First-principles data

compound, symmetry, case, theory, remark, κ_ph at T = 200 K [W m-1 K-1], κ_ph at T = 400 K [W m-1 K-1], κ_ph at T = 600 K [W m-1 K-1]
4H-SiC, P63mc, "Pt on C's site, 4H polytype, quasi-cubic (k) C site, charge +2, no free-carrier scattering, 1e20 defects/cm³, averaged over directions", HSE06 (partly with r2SCAN force constants) + T-matrix and Boltzmann transport, "the same calculation in r2SCAN missed its lab check on dopants that give free carriers; the defect's scattering is probably a little low; from a small supercell, whose images affect the defect strongly", 152, 101, 77.9